Formula & Space group & System & Functional & Remark & Result \\
\hline
La5As4P & I4/mmm & - & HSE06 hybrid DFT & doubtful: the gap is so narrow that the bands may be crossed or inverted & calculated E$_g$ 0.0 eV \\
Sr$_6$SnO$_8$ (strontium tin oxide) & No. 225 & - & rigid-ion Morse (force field) & - & longitudinal sound speed in the polycrystalline material 5.103 km s⁻¹; transverse wave speed c$_T$ in a polycrystalline solid 2.919 km s⁻¹; elastic-constant Debye temperature T$_D$ 371.5 K \\
Na$_2$VS$_2$F & No. 12 & pressurized to 16 GPa & DFT (PBEsol) & - & d$_{max}$ from F to its first coordination shell 2.178 Å; ΔV/V$_0$ -18.15 % \\
LuSnO (lutetium tin oxide) & No. 129 & - & DFT (PBEsol) & - & bulk modulus B 82 GPa \\